First-principles data

formula, case, theory, remark, result
clean Rh(111), "HfCl4 adsorbed on a full inhibitor layer of butanethiol (bound by BuSH → C4H9S* + ½ H2; 7.0 per nm²), 0.99 nm² cell", r2SCAN+rVV10, r2SCAN+rVV10's magnetism here may be an artefact, closest approach of the molecule's Hf to any inhibitor H atom 2.94 Å; height of the precursor's Hf relative to the undisturbed layer's topmost non-H atom 3.7 Å; net molecular charge in the adsorbed state (Bader partitioning) -0.01 e
non-crystalline SiO2 with 4.1 surface OH groups per square nanometer, "reaction O-H* + Ru(EtCp)(dmpd) → O-Ru(EtCp)* + Hdmpd (Ru(EtCp)(dmpd) = (2,4-dimethylpentadienyl)(ethylcyclopentadienyl)ruthenium) at a full inhibitor layer of (dimethylamino)trimethylsilane (bound by SiMe3(NMe2) + H* → SiC3H9* + C2H7N; 2.8 per nm²), less one molecule per cell,, 1.45 nm² cell, gas at 10 Pa", transition-state theory on optB88-vdW//r2SCAN+rVV10, "not checked against measurements; from a constrained structure, not a true saddle; one patch of a glass that a learned potential made; the slab has a lower form; the top may be a constrained point on the way into the layer; with estimated vibrations", "log10 of the first-order rate constant for reaction of the adsorbed species, in s⁻¹, at 250 °C -4.3; log10 of the reverse rate constant in s⁻¹ at 250 °C 2.9; decadic logarithm of the reaction probability per incident molecule at 250 °C -14.2"